AuV₃O₉ (C2/c) | r2SCAN | energy above the ground-state hull 46 meV atom⁻¹ | cohesion energy 5.29 eV/atom | D_calc 3.83 g/cc | heat of formation with spin-orbit effects included -1.991 eV/atom
V₂Ru₅P (Pbam) | r2SCAN | modulus of rigidity (G) 144 GPa | tensile modulus 371 GPa | Poisson's ratio 0.29 | D_calc 10.2 g/cc | bulk modulus (K) 291 GPa | elastic anisotropy index Aᵁ 0.22
SrAuScS3 (Pnma) | r2SCAN | energy above the ground-state hull 105 meV atom⁻¹ | cohesion energy 4.70 eV/atom | D_calc 5.43 g/cc | heat of formation with spin-orbit effects included -1.681 eV/atom
Hf5AlPb2 (I4/mcm) | r2SCAN | per-atom electron population of the occupied Pb(6p) states 3.0 | band center ε_6p − EF of occupied Pb states -2.91 eV
Mn2Co2NiRhAl2 (P-4m2) | r2SCAN | V/N 12.2 Å^3/atom
TmRhIn (P6̄2m) | r2SCAN | E_f -0.86 eV/atom
In₆GaBi₂ (Amm2) | r²SCAN+rVV10 | average Bader charge of In 0.16 e | average Bader charge of Ga -0.31 e | average Bader charge of Bi -0.34 e
Cs3AcPu2Se6 (C2/m) | r²SCAN+rVV10 | energy above the ground-state hull 9 meV atom⁻¹ | cohesion energy 4.40 eV/atom | D_calc 6.24 g/cc | heat of formation with spin-orbit effects included -1.899 eV/atom